Computed values

At the PBEsol on r2SCAN+rVV10 geometries level, a theta-Al2O3 (001) slab model (space group C2/m, 6 cation layers, no substrate) (planes indexed in a 11.8 × 2.9 × 5.6 Å lattice, (2×1) surface mesh, loading of 5 H2O/34 Å² on each face) (remark: the same calculation in r2SCAN+rVV10 missed its lab check) shows a surface energy (mean of both faces, relative to the crystal and free H2O at 0 K) of -1.24 J/m2 and an energy change from the bare film (per H2O taken up, negative if favorable) of -1.531 eV. According to optB88-vdW//r2SCAN+rVV10, the reaction Ru(tmm)(CO)3 → C7H5O3Ru* + H* (by C-H scission; Ru(tmm)(CO)3 = tricarbonyl(trimethylenemethane)ruthenium) at a full inhibitor layer of butanethiol (bound by BuSH → C4H9S* + ½ H2; 5.9 per nm²), less one molecule per cell, on bare Mo(110) (1.54 nm² cell) (remark: not checked against measurements; an unconfirmed saddle) has a transition-state energy (relative to the separated reactants) of 0.67 eV, an activation barrier (from the adsorbed state) of 1.23 eV and a shift of the transition-state energy by the inhibitor (inhibited less uninhibited surface, each at its best site) of 4.96 eV. At the HISS level, a dangling bond on an N atom bonded to two Si, near the Si2N2O–Si(001) interface (4.6 Å into the amorphous Si2N2O from interface 1, total charge 0, reaction: N-H + H′2 → N-H′ + HH′) (remark: one path at one site in one model; not checked against measurements) shows an energy of the initial state relative to the neutral passivated site alone and H2 in the gas of 0.52 eV, an energy of the transition state relative to the neutral passivated site alone and H2 in the gas of 2.42 eV and an energy of the final state relative to the neutral passivated site alone and H2 in the gas of 0.52 eV. At the B2GP-PLYP-D3(BJ)//ωB97X-D3(BJ) level, the gas-phase dissociation Ti(MeCp)Br3 → Ti(MeCp)Br2 + Br (remark: not checked against measurements) shows a bond dissociation energy at 0 K of 3.36 eV. According to harmonic transition-state theory on r2SCAN+rVV10//rev-vdW-DF2, the reaction NH3* → NH2* + H* on Ru(0001) precovered with 2.9 tmm per nm² (1.02 nm² cell, tmm: trimethylenemethane) (remark: the same calculation in rev-vdW-DF2 missed its lab check on clean surfaces' barriers) has a log10 of the forward rate constant in s⁻¹ (200 °C) of 3.8, a log10 of the forward rate constant in s⁻¹ (300 °C) of 5.5, a log10 of the forward rate constant in s⁻¹ (400 °C) of 6.7, a log10 of the backward rate constant in s⁻¹ (300 °C, per site at unit coverages) of 0.4 and a log10 of the reaction probability per collision from the gas (300 °C, if the layer doesn't block it) of -8.0. At the HISS level, an O vacancy near the interface of an amorphous HfO2 layer on a WS2 monolayer (3.2 Å into the amorphous HfO2 from interface 1, total charge +1, reaction: H in the O vacancy → the vacancy + H on a nearby anion) (remark: one path at one site in one model; the products have a lower arrangement; not checked against measurements) shows a reverse barrier of 0.57 eV and a reaction energy (final less initial state) of 2.07 eV. According to r2SCAN+rVV10, a NiAl(110)/FE-ZrO2(001) (Pca2_1)/NiAl(110) junction at zero bias (short circuit) (8 cation layers, mismatch taken up by straining the CsCl-type NiAl, abrupt interfaces, no domain walls, P = 0 taken at cubic fluorite) (remark: this method missed its lab check; the electrode is strained by up to 7.8%; an electrode reconstructed; includes any change in the interface's bonding) has a change in the electron barrier on polarization switching (pointing away from the electrode minus toward it) of 0.41 eV, a change in the electron barrier on polarization switching (pointing away from the electrode minus toward it, scaled to a thick film) of 0.43 eV and an effective screening length of 0.035 Å. At the r2SCAN+rVV10 level, pseudomorphic Fe on W(100) (remark: this method missed its lab check on wetting; the slab's magnetism may be an artefact) shows an energy per atom to add monolayer 1 from the unstrained bulk metal (negative if it wets) of -0.61 eV, an energy per atom to add monolayer 2 from the unstrained bulk metal of -0.08 eV, an energy per atom to add monolayer 3 from the unstrained bulk metal of 0.03 eV, a change in surface energy from the first monolayer, against the bulk metal of -0.98 J/m², a binding energy per atom of the first monolayer against free atoms (positive if bound) of 5.49 eV and an energy per atom to bury the first monolayer under the substrate's top layer of 1.05 eV. According to r2SCAN+rVV10, an unsupported ultrathin film of rutile-phase TiO2 (P42/mnm) consisting of 10 cation planes parallel to (001) (2×2 in-plane cell, uptake of 4 HCl per face per 84 Å²) (remark: not checked against measurements; these methods wrongly put other TiO2 phases below rutile) has an energy relative to the bulk rutile (P42/mnm) phase and free HCl at 0 K of 75.8 meV per cation. According to rev-vdW-DF2, the reaction CH3CH(CH)CH3* → CH3CH(C)CH3* + H* on Al/Co-terminated CoAl(110) (remark: this method missed its lab check) has an activation barrier from the adsorbed reactant of 0.01 eV. At the r2SCAN with HSE06 band edges level, P substituting for Ga (P(Ga)) in CuAu-ordered GaAlAs2 (chemically ordered alloy) shows a zero phonon line (hole capture at charge 0) of 1.11 eV, a relaxation energy (hole capture at charge 0) of 0.97 eV, a mean phonon energy (hole capture at charge 0) of 7 meV, a lower bound on the Huang Rhys factor (hole capture at charge 0) of 140.2 and a classical barrier to nonradiative capture (hole capture at charge 0) of 0.01 eV. According to HISS, non-defect Si-O bond near the interface of a-SiO2 covered by a-HfO2 (1.3 Å into the amorphous SiO2 from interface 1, total charge 0, reaction: Si-O + a free H atom → Si• + H-O) (remark: one path at one site in one model; the bonds that change differ from those named; the path may cross electronic states; an end point may not be fully relaxed; more than one step, with one saddle converged; not checked against measurements) has a forward barrier of 2.13 eV. According to r2SCAN-D4//ωB97X-D3(BJ), the gas-phase dissociative ionization e⁻ + EtCpH → C7H9⁺ (SMILES C[CH]C1=CC=CC1) + H + 2 e⁻ (parent molecule: 1-ethylcyclopentadiene) has a thermochemical threshold energy at 0 K of 9.64 eV. At the PBEsol (partly with r2SCAN force constants) + T-matrix level, Fe substituting for C (Fe(C)) in 4H-SiC (Fe_C(k) center in the 4H lattice, relaxed off-site configuration, q = +2, spin state 2S = 2) (remark: not checked against measurements; the defect's scattering is probably a little low; a weak resonance can come from the cell's size; leaves out scattering by the defect's spin or reorientation; from a small supercell, whose images affect the defect strongly; rough, as it relaxed to another structure than r2SCAN's; that move may be an artifact of one k-point; sensitive to a small gap between the defect's levels) shows a resonant phonon-scattering frequency of 3.5 THz. At the harmonic transition-state theory on r2SCAN+rVV10//rev-vdW-DF2 level, cleavage of hydrogen from surface-bound CH3NH, with CH3N and H both staying adsorbed, on Al3Ta(110) terminated by aluminum (remark: the same calculation in rev-vdW-DF2 missed its lab check on barriers) shows a log10 of the forward rate constant in s⁻¹ (200 °C) of -0.3, a log10 of the forward rate constant in s⁻¹ (300 °C) of 2.2, a log10 of the forward rate constant in s⁻¹ (400 °C) of 3.9 and a log10 of the backward rate constant in s⁻¹ (300 °C, per site at unit coverages) of 4.9. At the scalar-relativistic PBE0 level, the helium–lanthanum neutral-atom pair in isolation (lowest state found, E(AB) − E(A) − E(B)) (remark: not checked against measurements) shows an interaction energy (0.8 Å apart) of 65.36 eV, an interaction energy (0.9 Å apart) of 42.83 eV, an interaction energy (1 Å apart) of 28.93 eV, an interaction energy (1.1 Å apart) of 19.98 eV, an interaction energy (1.2 Å apart) of 13.92 eV and an interaction energy (1.3 Å apart) of 9.696 eV. According to r2SCAN-D4//ωB97X-D3(BJ), gaseous NiS (name: nickel monosulfide) (remark: not checked against measurements; the double hybrid and the other functionals disagree; a ground state's spin is unsure; an electronic state is unsure; not a one-electron transition, so may not be a spectrum's first strong band) has an anion vertical detachment energy of 1.68 eV. At the LAK on r2SCAN geometries level, an O atom (bonded to 1 In, 1 Ga and 1 Zn; 2.86 Å from the defect) at an O vacancy (charge 0; the missing O was bonded to 1 In, 1 Ga and 1 Zn; nearest metals Zn at 1.5 Å, Ga at 1.7 Å, In at 2.1 Å, Ga at 2.9 Å and Zn at 3.5 Å) in amorphous In-Ga-Zn-O (In:Ga:Zn = 2:1:1) (remark: such values missed their lab check; a learned potential made the glass) shows a quadrupole coupling C_Q of ¹⁷O of 4.31 MHz. According to scalar-relativistic Hartree-Fock, the tungsten–osmium neutral-atom pair in isolation (energies in the center-of-mass system, collision at zero impact parameter, lowest state found) (remark: not checked against measurements) has a distance of closest approach (at 300 eV) of 0.986 Å, a distance of closest approach (at 1000 eV) of 0.762 Å and a distance of closest approach (at 3000 eV) of 0.580 Å. At the ωB97M-V/SMD//B3LYP-D4 with 12 explicit outer waters level, the aqueous acid–base equilibrium [Hg(OH)2(H2O)] ⇌ H⁺ + [Hg(OH)3]⁻ (remark: this method missed its lab check; the method's mean absolute error on like measurements is 1.6 log units) shows a pKa at 25 °C of 13.4 and a standard Gibbs energy of reaction at 25 °C of 76.6 kJ/mol. According to PW6B95-D3(BJ)//ωB97X-D3(BJ), the reactant complex of the gas-phase reaction CoCp(CO) + SiH3NHSiH3 → CoH(N(SiH3)2)Cp(CO) (triplet; second reactant: a molecular model of an imide bridge; surface modeled: silicon nitride) (remark: not checked against measurements) has an enthalpy at 298 K relative to the separated reactants of -40.8 kJ/mol. At the PBEsol + Landauer transport level, the asymmetric 48.2° grain boundary (5 -7 1)/(-1 -1 1) (Σ15) in L12 Al3Li (remark: the same calculation in r2SCAN missed its lab check on pure metals' clean boundaries; a form of nearly equal energy has another resistance) shows a specific resistance of 0.688 fΩ m², a mean electron reflection probability (incident from the (5 -7 1) grain) of 40.2 %, a mean electron reflection probability (incident from the (-1 -1 1) grain) of 38.0 % and a Landauer conductance per area of 0.5687 ×10¹⁵ S/m². At the r2SCAN+rVV10 level, the reaction Si-H + NH3 → Si-NH2 + H2 of one molecule with one Si-H bond in hydrogenated amorphous silicon nitride (SiN:H) with 20% H (modelled as Si44N62H26) (at one 1.48 Å bond picked as typical, with the attacked Si bonded to H at 1.48, N at 1.71, N at 1.75 and N at 1.75 Å, and the leaving H to 1 Si) (remark: not checked against measurements; the glass is a bond-switching model) shows an energy of the molecule beside the bond before it reacts (relative to the free gas and the empty glass) of -0.12 eV. According to hybrid DFT (HSE06), (Sr, Hf)-codoped w-AlN with Sr on 8.33% and Hf on 8.33% of cation sites (fully relaxed Al40Sr4Hf4N48 supercell, one special quasi-random structure) (remark: not checked against measurements) has a lattice constant a of 3.218 Å and a lattice constant c of 5.084 Å. According to DFT (r2SCAN), an O atom (bonded to 1 In and 3 Ga; 3.57 Å from the defect) at an O vacancy holding two H (charge 0; as two H on metals; the missing O was bonded to 3 In and 1 Zn; nearest metals Zn at 1.9 Å, In at 2.2 Å, In at 2.2 Å, In at 2.3 Å and Ga at 3.1 Å) in amorphous InGaZnO4 cooled from the melt at 3 K/ps (remark: not checked against measurements; a learned potential made the glass; with the core hole its sign may differ) has an initial-state O 1s binding-energy shift (relative to its element's mean in the defect-free film) of -0.21 eV and an initial-state O 1s binding-energy shift (relative to the same atom without the defect) of 0.03 eV. According to rev-vdW-DF2//r2SCAN+rVV10, the reaction OH* + aniline → NHPh* + H2O on amorphous MoO3 with 4.1 OH per nm² (a model of molybdenum's native oxide) (1.46 nm² cell) (remark: r2SCAN+rVV10 missed its lab check on barriers; one patch of a glass that a learned potential made) has a transition-state energy (relative to the separated reactants) of 0.39 eV. According to RPA@PBEsol//r2SCAN+rVV10, BCl3 on (2×1) Si0.5Ge0.5(100) with the dimer dangling bonds saturated by hydrogen, one H per dimer atom (molecular adsorption, coverage 0.82 nm⁻²) (remark: not checked against measurements; one random arrangement of the alloy) has an adsorption energy (negative if bound) of -0.24 eV. At the PBEsol on r2SCAN geometries level, an additional calcium atom in an amorphous SiBCN matrix containing 8% hydrogen (averaged over cells with only the lowest-energy site of each counted) (remark: not checked against measurements; the glass is a bond-switching model; the guest binds to a flaw of the glass in some cells; a charge between them is left out, as it didn't stay on the guest) shows a transition level above valence band (+2/0) of 0.32 eV. At the scalar-relativistic r2SCAN level, the magnesium–calcium neutral-atom pair in isolation (μ < 0 if Ca is δ−, lowest-energy electronic solution found) shows a dipole moment (0.4 Å apart) of 0.15 D, a dipole moment (0.45 Å apart) of -0.37 D, a dipole moment (0.5 Å apart) of -0.54 D, a dipole moment (0.6 Å apart) of 2.97 D, a dipole moment (0.7 Å apart) of 3.35 D and a dipole moment (0.8 Å apart) of 3.23 D. According to LAK on r2SCAN geometries, a Zn atom (bonded to 4 O; 3.39 Å from the defect) at an O vacancy (charge 0; the missing O was bonded to 4 Zn; nearest metals Zn at 1.6 Å, Zn at 1.7 Å, Zn at 1.8 Å, Zn at 1.9 Å and Zn at 2.7 Å) in amorphous In-Ga-Zn-O (In:Ga:Zn = 1:3:6) (remark: such values missed their lab check; a learned potential made the glass) has a quadrupole coupling C_Q of ⁶⁷Zn of 22.7 MHz. According to r2SCAN+rVV10, the clean GaAs(110) surface after uptake of 11.8 Cl atoms/nm² (cell area 1.35 nm²) (remark: a rebuilt layer, which a real surface needn't reach; from a provisional projection) has a mean ICOHP of the intact back bonds to Ga before the modification (lifted surface As bonded to 1 Cl of the added atoms) of -5.55 eV and a mean ICOHP of the intact back bonds to Ga after the modification (lifted surface As bonded to 1 Cl of the added atoms) of -5.26 eV. At the PBE0-D3(BJ)/SMD//B3LYP-D4 level, silicon nitride Si-N hydrolysis (aqueous, H2PO4⁻-assisted, cluster model Si(NHSiH3)2(OH)-NHSiH3) (3 added explicit waters, c(etchant) = 1 mol/L, associative path instead of the lowest path located) (remark: this method missed its lab check; ωB97M-V's Si-N barriers are far below those from measured etch rates) shows a Gibbs energy barrier at 25 °C (largest rise from the reactants or any minimum reached first) of 70.8 kJ/mol.